Computed values

indium zinc oxide (amorphous, 1 In per 5 Zn), Zn atom (bonded to 4 O; 3.64 Å from the defect) at an O vacancy holding one H (charge +1; as H on metal; the missing O was bonded to 4 Zn; nearest metals Zn at 1.9 Å, Zn at 2.0 Å, Zn at 2.1 Å, Zn at 3.1 Å and Zn at 3.1 Å); LAK on r2SCAN geometries (remark: such values missed their lab check; a learned potential made the glass); ⁶⁷Zn NMR quadrupolar coupling parameter C_Q: 29.7 MHz
AlN(0001):NH2(0.75 ML)+NH3(0.25 ML) on top Al atoms, one impact of a neutral 25 eV Ar atom, perpendicular incidence, target point 0.1 Å from the highest Al, line 0.75 Å from H lying 0.6 Å above the top and 0.90 Å from H lying 0.5 Å above the top, substrate at 0 K; r2SCAN molecular dynamics (remark: not checked against measurements; one trajectory, not a mean); angle of emergence of the backscattered Ar from the normal: 4 degrees; total scattering angle of reflected Ar with respect to the incident beam direction: 176 degrees
cubic NiSi2 (Fm-3m, No. 225), cubic fluorite, shear plane (001), shear direction [110], all other σ_ij = 0; DFT (r2SCAN); Cauchy shear stress at 21% shear strain: 14.6 GPa; Cauchy shear stress at 24.5% shear strain: 16.5 GPa; Cauchy shear stress at 28% shear strain: 18.2 GPa
the reaction Si2H6* → 2 SiH3* on Si-terminated TaSi2(10-12) precovered with 11.8 Si per nm², 1.53 nm² cell; r2SCAN+rVV10//rev-vdW-DF2 (remark: not checked against measurements); ΔE_r (each adsorbed species calculated separately): -1.65 eV
aqueous cleavage of the Si-O bond of Si-OH at a corner of the cube Si8O12, whose other corners bear H (a cluster model of SiO2) by OH⁻, associative pathway, 3 additional explicit waters, etchant concentration 1 mol/L; ωB97M-V/C-PCM//B3LYP-D4 (remark: this method missed its lab check); Gibbs free energy of association of the separated reactants into the reactant complex at 25 °C: -19.6 kJ mol⁻¹; ΔG‡(TS1) vs. separated reactants (Si–O formation + H transfer, 25 °C): 44.4 kJ mol⁻¹; ΔG(separated reactants → intermediate adduct) at 25 °C: 4.3 kJ mol⁻¹; G(TS2) − G(separated reactants) for Si–O bond breaking with H transfer at 25 °C: 43.2 kJ mol⁻¹; ΔG(separated reactants → product complex) at 25 °C: -19.8 kJ mol⁻¹
thermal atomic layer deposition of NiAl from NiCl2 followed by Al(C2H5)3 on the Al-terminated NiAl(100) surface, doses: 10 Pa for 2 s then 100 Pa for 10 s, with 5 s purges; a mean-field microkinetic model on rev-vdW-DF2 (worse than guessing on published processes) (remark: this model missed its lab check; depends on steps whose barriers are unknown; growth may be false or begin too cold, as the functionals may put it too far downhill; growth from the precursor alone may be false; by-products leave only because the model's crowding weakens their binding; the cycles deposit an excess of the co-reactant's metal, off the film's composition; the amount may depend on the film's assumed reach; the co-reactant alone keeps depositing its own metal; growth may be false, as a reactant would probably just condense); net Al GPC at 200 °C: 1400 atoms/nm²; net Ni GPC at 200 °C: 28 atoms/nm²
bare Cu(111), Cl atom (bonded to 3 Cu of the surface) of the adsorbed product of the step AlCl3 → AlCl2* + Cl*, coverage 1.14 per nm²; r2SCAN ΔSCF on r2SCAN+rVV10 geometries (remark: not checked against measurements; the product may have lower forms); ΔBE(Cl 2p3/2) vs. Cl bonded to Al in AlCl3(g) (adsorbate-free surface work function Φ added): -3.28 eV; Cl 2p3/2 BE shift, initial-state part (adsorbate-free surface WF added, reference: Cl bonded to Al in gas-phase AlCl3): 0.14 eV; Cl 2p3/2 BE shift due to final-state effects, referenced to Cl bound to Al in AlCl3 vapor (WF of the adsorbate-free surface added to the BE): -3.42 eV
bare TiO2(110) in the rutile structure, ordered monolayer of the thiol C11H25NS (R-SH → RS* + H*, R = 11-aminoundecyl, H* on a surface anion), surface density 2.61 molecules per nm², 1 in each cell; rev-vdW-DF2 (remark: sensitive to the slab's thickness); N_gauche in the tails: 0 per cell; average number of molecule–surface bonds: 1 per molecule; S–Ti adsorption bond length (S of the molecule, Ti of the surface): 2.41 Å
HfZrO4 (Pc, No. 7), pair made of N at the O position and Mg at the Hf position, polar orthorhombic phase, Hf and Zr in alternate (001) planes, charge -1, at a 3-fold site of O, C1 symmetry, atom: the defect's N, with 1 O, 1 Hf, 2 Zr and 1 Mg as neighbours; DFT (r2SCAN); single-atom spring constant k_max along the stiffest direction with all other atoms clamped: 23.8 eV/Å²; on-site force constant along the intermediate principal axis (all other atoms fixed): 17.7 eV/Å²; on-site force constant along the softest direction (all other atoms fixed): 6.60 eV/Å²
gallium zinc oxide (amorphous, 5 Ga per 1 Zn), O atom (bonded to 3 Ga; 3.19 Å from the defect) at an O vacancy (charge +2; the missing O was bonded to 3 Ga; nearest metals Ga at 1.9 Å, Ga at 2.6 Å, Ga at 2.8 Å, Ga at 3.0 Å and Ga at 3.0 Å); DFT (r2SCAN) (remark: not checked against measurements; a learned potential made the glass; includes a lasting rearrangement of the glass; without the cell's charged background, about 0.2 eV higher per unit of positive charge; with the core hole its sign may differ); initial-state contribution to the O 1s binding energy shift from the average over O atoms in the defect-free film: 0.36 eV; O 1s binding energy shift in the initial-state approximation, relative to the same atom without the defect: 0.07 eV
3C-SiC, Ag at the Si position, 3C polytype, charge +1, spin 1, about C3v symmetry, nucleus: C with 4 Si at 1.88 to 1.89 Å, 2.91 Å from the atom with the most spin, mean of 6 alike; PBEsol on HSE06 geometries; carbon-13 contact hyperfine coupling: 6.23 MHz; dipolar part of the ¹³C hyperfine interaction, (A∥ − A_iso)/2: 2.33 MHz; integrated spin magnetization in the atom's Voronoi volume: 0.043 electrons
bare Ru(0001), band of the antisymmetric W-C stretch of C bonded to O and W (one mode per cell) at the reacting site after the step W(CO)6 → W(CO)5* + CO*, 1.0 nm² cell; rev-vdW-DF2 (remark: such values missed their lab check in r2SCAN+rVV10; the product may have lower forms); ν̃_harm: 408 1/cm
aqueous-phase scission of the silicon–oxygen bond in SiF3-OSiH3 (a molecular model for SiO2) by H3PO4, 1 further explicit water, etchant at 1 mol/L, associative path; DLPNO-CCSD(T)/CBS//B3LYP-D4 plus ωB97M-V/SMD solvation (remark: this method missed its lab check); ΔG‡ at 25 °C (maximum rise in G from the reactants or any prior minimum): 70.7 kJ mol⁻¹; common logarithm of the transition-state theory (TST) rate per bond per second in 1 molar etchant at 25 °C: 0.4
hydroxylated (0001) surface of α-Al2O3 at a bridging OH coverage of 15.3 nm⁻², band of the antisymmetric Mo-O stretch of O bonded to two Al and Mo (mixed with the skeletal bend at Al bonded to six O; 2 modes per cell) at the reacting site after the step O-H* + (O)2MoF4* → (O)3MoF3* + HF (earlier: MoF6 binds at O-H and loses F as HF, then the grafted group loses F as HF to another O-H), 1.4 nm² per periodic cell; r2SCAN+rVV10 (remark: the product may have lower forms); mean internuclear distance r of the bonds taking part in the stretch: 1.837 Å; Cartesian force constant of the bonded pair projected onto the bond axis: 19.5 eV/Å²
gaseous GaMe(PH3), name: methyl(phosphine)gallium; binary-encounter-Bethe (BEB) theory on G0W0 levels//ωB97X-D3(BJ) (remark: not checked against measurements); σ_ion (total, electron impact, 50 eV): 12.3 Å²; σ_ion (total, electron impact, 70 eV): 12.5 Å²; σ_ion (total, electron impact, 100 eV): 11.8 Å²; σ_ion (total, electron impact, 200 eV): 9.07 Å²; σ_ion (total, electron impact, 500 eV): 5.36 Å²; σ_ion (total, electron impact, 1000 eV): 3.31 Å²
cubic Mo (Im-3m, No. 229), randomly distributed substitutional Cl on Mo sites, N_defects/N_sites = 12.0/100, static ions, directional average; LDA + Kubo-Greenwood on PBEsol geometries (remark: many defects may have changed form on relaxing); ρ_res: 86.7 micro-ohm cm; residual resistivity per unit defect concentration: 7.2 μΩ cm per % of sites